When a vacant selenium site (Va_{Se}) in MgCu2SiSeS3 (Cm) is calculated with DD-RSH-CAM, the (0/+2) CTL above the VBM is 0.94 eV, the (0/+2) CTL below the CBM is 2.43 eV, the (-1/0) CTL above the VBM is 2.52 eV, the (-1/0) CTL below the CBM is 0.85 eV, the (-2/-1) CTL above the VBM is 3.06 eV and the (-2/-1) CTL below the CBM is 0.31 eV. When an yttrium–yttrium defect pair (Y_{Zr}–Y_{Zr}) in monoclinic ZrO2 (P2_1/c) is calculated with r²SCAN, the E_bind for (Y_{Zr}-Y_{Zr}) (q = -2) formed from Y_{Zr} (q = -1) + Y_{Zr} (q = -1) (positive = bound) is -0.15 eV. When a zinc self-interstitial (Zn_{i}) in 8H-ZnS (P6_3mc) is calculated with r2SCAN with HSE06 band edges (remark: further charges may be stable), the zero-phonon line for hole capture in charge state +1 is 2.28 eV, the relaxation energy for hole capture in charge state +1 is 0.83 eV, the emission peak energy for radiative hole capture in charge state +1 is 1.44 eV and the PL band width W(300 K) for hole capture by the +1 state is 0.51 eV. We ran r2SCAN with HSE06 band edges on Mg on Ga's site in Ga8SbAs7 (F-43m) (site 16e at 0.62 0.62 0.62, in the growth that favours it most) and found that its formation energy for EF in the middle of the band gap is 0.37 eV. When the (001) face of Bi5ZnK6 (Pmmn) (terminated by K over 2 Bi and 2 K) is calculated with r2SCAN+rVV10, the γ_surf is 0.30 J m-2. We ran r²SCAN on the (0001) face of BaGe3 (P6_3/mmc) (terminated by BaGe3 over BaGe3) and found that its Δz of surface Ba (positive away from the slab center) is -0.32 Å and its Δz of surface Ge (positive away from the slab center) is -0.24 Å. When the (101) surface of K3Cu2F7 (I4/mmm) (ending in half a plane of F over CuF, F and K) is calculated with r²SCAN, the work function Φ is 5.37 eV. When a random alloy of Ca0.492Sr0.508O (Fm-3m) is calculated with r²SCAN, the mixing energy per atom (ΔE_mix) is 32.2 meV atom⁻¹, the regular-solution interaction parameter is 0.257 eV per shared site, the density is 4.29 g/cm3 and the unit-cell volume increase over the Vegard value is 0.5 %. When Zr on Y's site next to Zr on Y's site in cubic Y2O3 (Ia-3) is calculated with HSE, the (0/+2) CTL above the VBM is 4.83 eV, the (0/+2) CTL below the CBM is 0.83 eV, the (-1/0) CTL above the VBM is 5.42 eV, the (-1/0) CTL below the CBM is 0.24 eV, the (-2/-1) CTL above the VBM is 5.57 eV and the (-2/-1) CTL below the CBM is 0.08 eV. We ran r²SCAN on a sulfur–hydrogen defect pair (S_{P}–H_{i}) in cubic GaP and found that its E_bind for (S_{P}-H_{i}) (q = +2) formed from S_{P} (q = +1) + H_{i} (q = +1) (positive = bound) is -0.45 eV and its E_bind for (S_{P}-H_{i}) (q = 0) formed from S_{P} (q = +1) + H_{i} (q = -1) (positive = bound) is 0.88 eV. When the (110) face of CuBa2F6 (Cmce) (terminated by F over Ba, from the bulk band edges) is calculated with r²SCAN, the electron affinity is 3.77 eV. We ran DD-RSH-CAM on a vacant selenium site (Va_{Se}) in β-GeSe2 (P2_1/c) (on the 4e position, fractional coordinates 0.17, 0.02, 0.19) (remark: further charges may be stable) and found that its PL band width W(300 K) for hole capture by the -1 state is 0.47 eV. In experiments on SnO2 (rutile, P42/mnm), the electron affinity is 4.5 eV (approximate, from conduction band minimum versus vacuum). When the (101) surface of rutile SnO2 (P42/mnm) (ending in O over Sn, from the bulk band edges) is calculated with r²SCAN, the electron affinity is 6.00 eV. We ran r2SCAN+rVV10 on the (101) face of SnBrCl (Pnma) (terminated by 2 Br over Sn, from the bulk band edges) and found that its ionization potential (IP) is 6.59 eV. We ran r²SCAN on the (10-11) face of Cu6Ge (R-3m) (terminated by Cu over Cu, Cu and Ge) and found that its Δz of surface Cu (positive away from the slab center) is -0.29 Å. We ran HSE on a niobium dopant on a zirconium site (Nb_{Zr}) in Ag2ZrSe2O6F2 (Cmce) and found that its (0/+1) CTL above the VBM is 1.95 eV, its (0/+1) CTL below the CBM is 1.80 eV, its (-1/0) CTL above the VBM is 2.81 eV and its (-1/0) CTL below the CBM is 0.95 eV. We ran r2SCAN with HSE06 band edges on Ho on Cu's site in KCuZrS3 (Cmcm) (remark: further charges may be stable) and found that its unpaired electron count excluding 4f shells at charge +2 is 0.00 and its unpaired electron count excluding 4f shells at charge +1 is 1. When a dysprosium dopant on a strontium site (Dy_{Sr}) in SnSr6O8 (Fm-3m) is calculated with r2SCAN with HSE06 band edges (remark: further charges may be stable), the unpaired electron count excluding 4f shells at charge +1 is 0.00 and the unpaired electron count excluding 4f shells at charge 0 is 1. When an antimony dopant on a tellurium site (Sb_{Te}) in tetragonal PbTeO3 (in the growth limit that most favours this defect) is calculated with r2SCAN with HSE06 band edges, the formation energy for EF in the middle of the band gap is 1.05 eV. When a vacant oxygen site (Va_{O}) in weberite-type TaLa3O7 (Wyckoff position 16h (0.12, 0.32, 0.53)) is calculated with r2SCAN with HSE06 band edges (remark: further charges may be stable; By its imaginary polar vibration the perfect crystal would distort at 0 K, and these numbers are for the undistorted form), the zero-phonon line for hole capture in charge state +1 is 4.13 eV, the relaxation energy for hole capture in charge state +1 is 1.20 eV, the mean phonon energy ħω for hole capture at q = +1 is 46 meV, the lower bound on the electron–phonon coupling strength (Huang–Rhys S) for hole capture at defect charge +1 is 25.9, the classical hole capture barrier (q = +1) is 1.79 eV and the emission peak energy for radiative hole capture in charge state +1 is 2.93 eV. We ran r2SCAN+rVV10 on the (101) face of In2CuAgTe4 (I-4) (terminated by Ag over Te and, on the other side, terminated by Te over In, Te and In) and found that its average surface formation energy is 0.46 J m-2 and its mean surface stress (fxx + fyy)/2 (tension positive) is 0.2 N/m. When an indium dopant on a cadmium site (In_{Cd}) in MoCdTeO6 (P-42_1m) (in the growth limit that most favours this defect) is calculated with r2SCAN+rVV10 with HSE06 band edges (remark: further charges may be stable), the formation energy for EF in the middle of the band gap is -0.46 eV. We ran r2SCAN+rVV10 with HSE06 band edges on a tin self-interstitial (Sn_{i}) in Sn2Ca5As6 (Pbam) (in the growth limit that most favours this defect) and found that its formation energy for EF in the middle of the band gap is 2.58 eV. We ran r²SCAN on quadruple perovskite V4Pd3CaO12 and found that its nearest-neighbour bond length d(V–O) is 1.94 Å, its nearest-neighbour bond length d(Pd–O) is 2.04 Å and its nearest-neighbour bond length d(Ca–O) is 2.56 Å. We ran r2SCAN+rVV10 with HSE06 band edges on a tin-on-potassium antisite defect (Sn_{K}) in Sn2PaK3S6 (C2/m) (Wyckoff position 4g (0, 0.32, 0)) (remark: further charges may be stable) and found that its number of unpaired electrons per defect of charge +1 is 0.00 and its number of unpaired electrons per defect of charge 0 is 1. When MnP2F12 (P-1) is calculated with HSE, the theoretical band gap of the monolayer is 7.37 eV. When the (101) face of D022 Al3Ta (terminated by a half layer of Al over Al and Ta) is calculated with r²SCAN, the direction-averaged surface stress (tensile positive) is 2.0 N/m. We ran r2SCAN+rVV10 on GaSe2 (P-1) and found that its energy cost of exfoliation per unit area (ΔE_exf) is 14.3 meV/Å^2, its E_exf per atom is 71 meV atom⁻¹, its depth of the monolayer valence band maximum below the vacuum level is 4.92 eV, its monolayer electron affinity is 3.82 eV and its layer height h from lowest to highest nucleus is 2.98 Å. When a selenium-on-arsenic antisite defect (Se_{As}) in In4HgAs4Se (R3m) (site 3a: 0 0 0.05) is calculated with HSE, the (0/+1) CTL above the VBM is 0.30 eV and the (0/+1) CTL below the CBM is 0.00 eV. We ran r²SCAN on the (110) face of koutekite (Cu5As2) (terminated by Cu over As) and found that its γ_surf is 0.74 J m-2. We ran r2SCAN+rVV10 on the (101) surface of InGaBi2 (I-42d) (ending in half a plane of Bi over In) and found that its Δz of surface Bi (positive away from the slab center) is -0.28 Å. We ran r²SCAN on the (20-1) face of In4Ag2La3 (C2/m) (terminated by a half layer of La over Ag) and found that its γ_surf is 0.97 J m-2.